First-principles data

Task: estimate the HSE06 ΔSCF on r²SCAN+rVV10 geometries result for a surface Hf atom (bonded to 5 O and N, and to P of the adsorbate; 1.3 Å below the adsorbate-free surface's top heavy atom) beside intact adsorbed PH3 on aminated monoclinic HfO2(001) (bridging NH2: 3.8 nm⁻², bridging OH: 3.8 nm⁻²) (coverage = 0.95/nm2) (remark: its lab check passed, but had no case like this; the surface is metastable, as it has a lower form; its calibration, in a metal, may not carry over; less sure for a transition metal in a compound).
Answer: E_B(Hf 4f7/2) (adsorbate-free surface E_vac = 0, calibrated to one experimental line) 20.54 eV